Simulation summary

When the reaction RuCp2 → Ru(C5H5)* + C5H5* (RuCp2 = bis(cyclopentadienyl)ruthenium) on wurtzite CoO(0001) with 5.7 bridging OH per nm² (a model of cobalt's native oxide) (1.40 nm² cell, gas at 10 Pa) is calculated with transition-state theory on rev-vdW-DF2//r²SCAN+rVV10 (remark: this method missed its lab check on sticking probabilities; a lower path may exist; the saddle covers only part of the step; this method nearly closes the oxide's gap; with estimated vibrations), the decadic logarithm of the rate coefficient in s⁻¹ for reaction out of the adsorbed state at 250 °C is -8.1.
When the reaction [S]* + HfCl4 → Cl* + [S]HfCl3* at a full inhibitor layer of benzenethiol (bound by PhSH → C6H5* + S* + ½ H2; 1.9 per nm²) on bare Ru(0001) surface (lateral cell area 1.57 nm², under 10 Pa of gas) is calculated with transition-state theory on optB88-vdW//r²SCAN+rVV10 (remark: not checked against measurements; an unconfirmed saddle; with estimated vibrations), the decadic logarithm of the rate coefficient in s⁻¹ for reaction out of the adsorbed state at 250 °C is 9.1.
When the reaction O-[C3H9Si]* + MoO2Cl2 → O-MoOCl2(O[C3H9Si])* at a full inhibitor layer of (dimethylamino)trimethylsilane (bound by SiMe3(NMe2) + H* → SiC3H9* + C2H7N; 2.7 per nm²) on a-MoO3 with 4.1 OH/nm² (Mo native oxide model) (lateral cell area 1.46 nm², under 10 Pa of gas) is calculated with transition-state theory on ωB97M-V//r²SCAN+rVV10 (remark: not checked against measurements; from a constrained structure, not a true saddle; one patch of a glass that a learned potential made; with estimated vibrations), the decadic logarithm of the rate coefficient in s⁻¹ for reaction out of the adsorbed state at 400 °C is 5.5.
When the reaction MoHOBr2* + H2 → MoH2Br2(OH)* on Si(100)-(2×1), with one H on each dimer atom, carrying the product of MoO2Br2 → MoOBr2(H)* + O* (with what it took from the surface in brackets) (1.18 nm² cell, gas at 10 Pa) is calculated with transition-state theory on rev-vdW-DF2//r²SCAN+rVV10 (remark: not checked against measurements; a higher saddle may lie on the way; with estimated vibrations), the decadic logarithm of the rate coefficient in s⁻¹ for reaction out of the adsorbed state at 250 °C is -4.1.